Computed values

KCNS [Pbcm], (010) surface, 13.1 Å film | r2SCAN meta-GGA | ionization potential (IP): 6.21 eV
ZnCdSn2As4 [I-4, no. 82] | MACE-MPA-0 (machine-learned potential) | Hill-averaged shear modulus GH: 18.96 GPa | VRH Young's modulus: 50.93 GPa | highest phonon frequency at q = 0 for the cell used in the calculation: 217.1 cm-1 | mixing enthalpy with respect to I-42d CdSnAs2 and I-42d ZnSnAs2: 4.667 meV/atom | Poisson's ratio (Hill): 0.343 | polycrystalline P-wave velocity: 3.854 km s⁻¹